r²SCAN predicts that Sr2Cu5Ga4 [Fmmm] has a resistivity times mean free path along worst axis of 23.5 ×10⁻¹⁶ Ω m².
r²SCAN gives Cu1 Ge3 Pd4 Sr2 [P-4m2, #115] a resistivity times mean free path along worst axis of 26.7 ×10⁻¹⁶ Ω m².
r²SCAN+rVV10 predicts that Sb1 Se6 Sn3 [P2_1/m, #11] has a resistivity times mean free path along worst axis of 155 ×10⁻¹⁶ Ω m².
r²SCAN predicts that V2Pd8In [C2/m] has a resistivity times mean free path along worst axis of 25.5 ×10⁻¹⁶ Ω m².
r²SCAN predicts that F1 Ge1 La1 [Cmcm, #63] has a resistivity times mean free path along worst axis of 419 ×10⁻¹⁶ Ω m².
r²SCAN predicts that As4 Mn5 [I4/m, #87] has a resistivity times mean free path along worst axis of 48.8 ×10⁻¹⁶ Ω m².
r²SCAN predicts that Ir1 Nb5 Rh4 [P4/mmm, #123] has a resistivity times mean free path along worst axis of 7.91 ×10⁻¹⁶ Ω m².
r²SCAN predicts that Ni1 Pt2 Ti1 [I4/mmm, #139] has a resistivity times mean free path along worst axis of 16.0 ×10⁻¹⁶ Ω m².